DFT results

Q: What does r²SCAN give for F solutes at the symmetric Σ11 (113)[1-10] tilt boundary in fcc Cu (dopant on Cu site, 4.72 dopant atoms/nm²)?
A: The nearest-neighbor F-Cu distance (shortest) is 2.11 angstrom, the Bader partial charge on the F solute is -0.76 e and the increase in normal expansion over the pure, solute-free grain boundary is -0.08 angstrom.